According to r²SCAN+U, YCrNpO6 (space group P-31c, no. 163) has an electrons per atom (filled shells, Y 4d) of 1.0, a band centre from the valence band top (filled shells, Y 4d) of -3.64 eV, an electrons per atom (filled shells, Cr 3d) of 4.1, a band centre from the valence band top (filled shells, Cr 3d) of -2.30 eV, an electrons per atom (filled shells, Np 6d) of 1.6 and a band centre from the valence band top (filled shells, Np 6d) of -4.36 eV. At the r²SCAN+rVV10 level, NaTlIn2Cl4 (space group P2/m, no. 10) shows an electrons per atom (filled shells, Tl 6s) of 1.9, a band centre from the valence band top (filled shells, Tl 6s) of -4.43 eV, an electrons per atom (filled shells, Tl 6p) of 0.8, an electrons per atom (filled shells, In 5s) of 1.9, a band centre from the valence band top (filled shells, In 5s) of -3.11 eV and an electrons per atom (filled shells, In 5p) of 0.8. According to DFT-r2SCAN, RhPTe (space group Pca21, no. 29) has an electrons per atom (filled shells, Te 5p) of 4.0 and a band centre from the valence band top (filled shells, Te 5p) of -3.75 eV. According to DFT-r2SCAN, trinickel boride (Ni3B) (space group P21/m, no. 11) has an electrons per atom (filled shells, Ni 3d) of 8.8, a band centre from the Fermi level (filled shells, Ni 3d) of -2.09 eV, an electrons per atom (filled shells, B 2p) of 2.7 and a band centre from the Fermi level (filled shells, B 2p) of -4.86 eV. According to r²SCAN+rVV10, Bi5Nb3O15 (space group Pnc2, no. 30) has an electrons per atom (filled shells, O 2p) of 4.9 and a band centre from the valence band top (filled shells, O 2p) of -2.90 eV. At the r²SCAN+rVV10 level, FrHPo (space group Amm2, no. 38) shows an electrons per atom (filled shells, H 1s) of 1.0, a band centre from the Fermi level (filled shells, H 1s) of -7.61 eV, an electrons per atom (filled shells, Po 6p) of 4.7 and a band centre from the Fermi level (filled shells, Po 6p) of -1.26 eV. According to r²SCAN+U+rVV10, RbYVCl6 (space group P-31c, no. 163) has an electrons per atom (filled shells, Rb 4p) of 6.0, a band centre from the valence band top (filled shells, Rb 4p) of -10.43 eV, an electrons per atom (filled shells, Y 4d) of 1.6, an electrons per atom (filled shells, V 3d) of 3.6, a band centre from the valence band top (filled shells, V 3d) of -0.82 eV and an electrons per atom (filled shells, Cl 3p) of 5.5. According to r²SCAN+rVV10, CaLa4Y3Te8 (space group R-3m, no. 166) has an electrons per atom (filled shells, La 5d) of 2.3, an electrons per atom (filled shells, La 4f) of 0.2, a band centre from the Fermi level (filled shells, La 4f) of -2.01 eV, an electrons per atom (filled shells, Y 4d) of 2.2, an electrons per atom (filled shells, Te 5s) of 1.6 and a band centre from the Fermi level (filled shells, Te 5s) of -12.54 eV. According to DFT-r2SCAN, Y2PdGe3 (space group P6/mmm) has an electrons per atom (filled shells, Ge 4p) of 3.0 and a band centre from the Fermi level (filled shells, Ge 4p) of -3.63 eV. According to DFT-r2SCAN, Sr2Rh3CuSb4 (space group P-4m2, no. 115) has an electrons per atom (filled shells, Rh 4d) of 8.6, a band centre from the Fermi level (filled shells, Rh 4d) of -2.46 eV, an electrons per atom (filled shells, Cu 3d) of 9.8, a band centre from the Fermi level (filled shells, Cu 3d) of -3.14 eV, an electrons per atom (filled shells, Sb 5s) of 1.6 and a band centre from the Fermi level (filled shells, Sb 5s) of -9.96 eV. According to DFT-r2SCAN, Cu2NbGe (space group P4/mmm, no. 123) has an electrons per atom (filled shells, Ge 4p) of 3.0 and a band centre from the Fermi level (filled shells, Ge 4p) of -4.06 eV. At the DFT-r2SCAN level, Sr8ZnSn2 (space group C2/m, no. 12) shows an electrons per atom (filled shells, Zn 3d) of 10, a band centre from the Fermi level (filled shells, Zn 3d) of -7.03 eV, an electrons per atom (filled shells, Sn 5s) of 1.8, a band centre from the Fermi level (filled shells, Sn 5s) of -7.13 eV, an electrons per atom (filled shells, Sn 5p) of 4.4 and a band centre from the Fermi level (filled shells, Sn 5p) of -1.70 eV. According to DFT-r2SCAN, VAuAl (space group P4/nmm) has an electrons per atom (filled shells, V 3d) of 4.0, a band centre from the Fermi level (filled shells, V 3d) of -1.42 eV, an electrons per atom (filled shells, Au 5d) of 9.6, a band centre from the Fermi level (filled shells, Au 5d) of -5.26 eV, an electrons per atom (filled shells, Al 3p) of 2.4 and a band centre from the Fermi level (filled shells, Al 3p) of -3.83 eV. According to DFT-r2SCAN, Cs3KAu2O (space group Immm) has an electrons per atom (filled shells, Cs 5p) of 6.0, a band centre from the valence band top (filled shells, Cs 5p) of -9.45 eV, an electrons per atom (filled shells, K 3p) of 6.0, a band centre from the valence band top (filled shells, K 3p) of -14.48 eV, an electrons per atom (filled shells, Au 5d) of 10 and a band centre from the valence band top (filled shells, Au 5d) of -3.46 eV. According to DFT-r2SCAN, YSc2Zr3N6 (space group C2/m, no. 12) has an electrons per atom (filled shells, Y 4d) of 1.7, a band centre from the Fermi level (filled shells, Y 4d) of -4.14 eV, an electrons per atom (filled shells, Sc 3d) of 1.5, a band centre from the Fermi level (filled shells, Sc 3d) of -3.88 eV, an electrons per atom (filled shells, Zr 4d) of 2.3 and a band centre from the Fermi level (filled shells, Zr 4d) of -4.33 eV. At the r²SCAN+rVV10 level, C5H4N2O4Zn (space group P21/c, no. 14) shows an electrons per atom (filled shells, N 2p) of 3.7, a band centre from the valence band top (filled shells, N 2p) of -5.22 eV, an electrons per atom (filled shells, H 1s) of 0.6 and a band centre from the valence band top (filled shells, H 1s) of -6.94 eV. At the DFT-r2SCAN level, SrAg4Al9 (space group I4/mcm) shows an electrons per atom (filled shells, Ag 4d) of 9.7, a band centre from the Fermi level (filled shells, Ag 4d) of -6.30 eV, an electrons per atom (filled shells, Al 3p) of 2.4 and a band centre from the Fermi level (filled shells, Al 3p) of -4.26 eV. According to DFT-r2SCAN, Y4PdAg2Ga (space group R-3m) has an electrons per atom (filled shells, Ga 4s) of 1.2, a band centre from the Fermi level (filled shells, Ga 4s) of -6.34 eV, an electrons per atom (filled shells, Ga 4p) of 2.6 and a band centre from the Fermi level (filled shells, Ga 4p) of -1.90 eV. At the DFT-r2SCAN level, Ba2InSbO6 (space group Fm-3m) shows an electrons per atom (filled shells, Ba 5p) of 5.9, a band centre from the valence band top (filled shells, Ba 5p) of -10.31 eV, an electrons per atom (filled shells, In 5s) of 0.5, a band centre from the valence band top (filled shells, In 5s) of -5.65 eV, an electrons per atom (filled shells, In 5p) of 0.8 and a band centre from the valence band top (filled shells, In 5p) of -3.71 eV. At the DFT-r2SCAN level, BaMg2RhIn (space group P4/mmm, no. 123) shows an electrons per atom (filled shells, Ba 5p) of 6.0, a band centre from the Fermi level (filled shells, Ba 5p) of -14.20 eV, an electrons per atom (filled shells, Rh 4d) of 8.8, a band centre from the Fermi level (filled shells, Rh 4d) of -2.36 eV, an electrons per atom (filled shells, In 5s) of 1.5 and a band centre from the Fermi level (filled shells, In 5s) of -5.44 eV. At the DFT-r2SCAN level, Y3Fe2Ge4 (space group C2/m) shows an electrons per atom (filled shells, Ge 4p) of 3.1 and a band centre from the Fermi level (filled shells, Ge 4p) of -3.01 eV. According to DFT-r2SCAN, Ta4Co2N (space group Fd-3m, no. 227) has an electrons per atom (filled shells, Ta 5d) of 3.9, a band centre from the Fermi level (filled shells, Ta 5d) of -2.79 eV, an electrons per atom (filled shells, Co 3d) of 7.8, a band centre from the Fermi level (filled shells, Co 3d) of -2.42 eV, an electrons per atom (filled shells, N 2p) of 4.1 and a band centre from the Fermi level (filled shells, N 2p) of -6.54 eV. According to DFT-r2SCAN, CsRb2EuF6 (space group C2/m, no. 12) has an electrons per atom (filled shells, Eu 4f) of 6.1, a band centre from the valence band top (filled shells, Eu 4f) of -0.60 eV, an electrons per atom (filled shells, F 2p) of 5.7 and a band centre from the valence band top (filled shells, F 2p) of -2.50 eV. According to r²SCAN+rVV10, SrHfBi2 (space group R-3m, no. 166) has an electrons per atom (filled shells, Hf 5d) of 2.7, an electrons per atom (filled shells, Bi 6s) of 1.7, a band centre from the Fermi level (filled shells, Bi 6s) of -10.95 eV, an electrons per atom (filled shells, Bi 6p) of 4.2 and a band centre from the Fermi level (filled shells, Bi 6p) of -2.45 eV.